r2SCAN run on tetragonal Zr4GeP in P4/mcc, (100) surface plane, outermost layer a half-occupied layer of P, subsurface Zr finished: outward relaxation of surface P atoms relative to the slab center = -0.25 angstrom
r2SCAN run on post-perovskite magnesium metagermanate in Cmcm finished: first-neighbor distance r(Ge–O) = 1.90 angstrom, first-neighbor distance r(Mg–O) = 2.03 angstrom
r2SCAN run on pyrite-type GeN2, (110) surface plane, outermost layer N, subsurface Ge2N2 finished: outward relaxation of surface N atoms relative to the slab center = 0.07 angstrom
r²SCAN+rVV10 with HSE06 band edges run on monoclinic silicon arsenide in C2/m, Se on the As site, site 4i at 0.04 0 0.32, in the growth that favours it most finished: formation energy in the +1 charge state with the Fermi level at the valence band maximum = 0.15 eV, formation energy in the 0 charge state with the Fermi level at the valence band maximum = 1.57 eV, formation energy in the -1 charge state with the Fermi level at the valence band maximum = 2.34 eV
r2SCAN run on orthorhombic Ba3Pd3In in Cmcm, (001) surface plane, outermost layer BaPd, subsurface Ba finished: workfunction = 2.5 eV
r²SCAN+rVV10 run on 1T-niobium disulfide finished: first-neighbor distance r(Nb–S) = 2.48 angstrom
r²SCAN with HSE06 band edges run on Er3CuSnS7 in P63, Mg on Er's site, in the growth that favours it most (remark: further charges may be stable) finished: formation energy in the +1 charge state with the Fermi level at the valence band maximum = 1.60 eV, formation energy in the 0 charge state with the Fermi level at the valence band maximum = 1.51 eV, formation energy in the -1 charge state with the Fermi level at the valence band maximum = 2.16 eV
r²SCAN with HSE06 band edges run on beta-ruthenium tetraphosphide, missing P atom, site 2i at 0.27 0.43 0.45 (remark: further charges may be stable) finished: 300 K emission peak width (FWHM) for capture of a VBM hole by the -1 charge state = 0.19 eV
r²SCAN with HSE06 band edges run on orthorhombic cobalt phosphoselenide in Pbca, S on the Se site, in the growth that favours it most finished: formation energy with the Fermi level at midgap = 0.16 eV
r²SCAN+rVV10 run on monoclinic niobium tetrachloride in C2/m, (20-1) surface plane, outermost layer 3 Cl, subsurface Cl, from the bulk band edges finished: ionization potential (IP) = 6.7 eV
HSE06 run on In0.75Al1.25O3 in R-3c, random alloy finished: theoretical band gap Eg = 4.6 eV
r²SCAN+rVV10 with HSE06 band edges run on tetragonal barium ditelluride in I4/mcm, O on the Te site finished: transition level (0/-2) above Ev = 0.81 eV, transition level (0/-2) below Ec = 0.31 eV
r2SCAN run on Mn3Sn2 in Pnma, (100) surface, ending in 2 Mn over MnSn finished: workfunction = 4.0 eV
r2SCAN run on Ag2ZnSiO4 in I-4, neutral O vacancy, O-rich finished: defect formation enthalpy ΔHf = 3.8 eV
r²SCAN+rVV10 run on V5Te8 in C2/m, (11-1) surface, ending in 2 Te over V2Te2 finished: site-projected magnetic moment of the outermost V atoms = 1.68 μ_B
r²SCAN+rVV10 with HSE06 band edges run on monoclinic Mg2HgTe3 in Cc, Te-on-Hg antisite finished: double acceptor level (-1/-2) above Ev = 1.53 eV, double acceptor level (-1/-2) below Ec = 0.54 eV